Simulation summary

According to LAK on r2SCAN geometries, an O atom (bonded to 1 In and 2 Ga; 3.00 Å from the defect) at an O vacancy holding one H (charge +1; as H on metal; the missing O was bonded to 2 In, 1 Ga and 1 Zn; nearest metals Ga at 1.6 Å, Zn at 2.0 Å, In at 2.2 Å, In at 2.6 Å and Zn at 3.3 Å) in a-InGaZnO4 model prepared by cooling at 3 K/ps (remark: such values missed their lab check; a learned potential made the glass) has a quadrupole coupling C_Q of ¹⁷O of 4.47 MHz.